First-principles data

reaction Ru(EtCp)(dmpd)* → Ru(dmpd)* + (EtCp)* on Ru(0001) precovered with 1.3 (EtCp) per nm², 1.59 nm² cell, dmpd: 2,4-dimethylpentadienyl
functional: r2SCAN+rVV10//rev-vdW-DF2
remark: the same calculation in rev-vdW-DF2 missed its lab check on clean surfaces' barriers; DFT didn't follow the whole path; the saddle is mainly another motion than the bond's breaking; the clean surface's value is doubtful
transition-state energy relative to that on the clean surface, both referenced to the gas phase: 0.67 eV

reaction MoCp(CO)2* → Mo(CO)2* + (Cp)* on Mo(110) precovered with 11.4 O per nm², 1.75 nm² cell
functional: optB88-vdW//rev-vdW-DF2
remark: the same calculation in rev-vdW-DF2 missed its lab check on clean surfaces' barriers; the layer has a lower arrangement that the search missed; the barrier may be far too high, as the path may not begin at the reactant's lowest pose; the clean surface's cell may differ in width
transition-state energy relative to that on the clean surface, both referenced to the gas phase: 3.66 eV

reaction NH3* + F* → NH2* + HF* on Rh(111) precovered with 6.0 N per nm², 1.01 nm² cell
functional: rev-vdW-DF2
remark: this method missed its lab check on clean surfaces' barriers; the layer has a lower arrangement that the search missed
transition-state energy relative to that on the clean surface, both referenced to the gas phase: 0.22 eV